formula & system & theory & remark & result \\
\hline
an isolated pair of neutral Pd and Ag atoms & lowest electronic state found & scalar-relativistic r²SCAN & - & energy gap between the two lowest electronic configurations found at 0.35 Å 0.03 eV; energy gap between the two lowest electronic configurations found at 0.45 Å 0.14 eV; energy gap between the two lowest electronic configurations found at 0.5 Å 0.68 eV; energy gap between the two lowest electronic configurations found at 0.8 Å 0.87 eV; energy gap between the two lowest electronic configurations found at 0.9 Å 0.31 eV; energy gap between the two lowest electronic configurations found at 1 Å 0.27 eV \\
an isolated pair of neutral C and S atoms & lowest electronic state found & scalar-relativistic r²SCAN & the basis may hold a barely bound electron too tightly & energy gap between the two lowest electronic configurations found at 0.15 Å 0.09 eV \\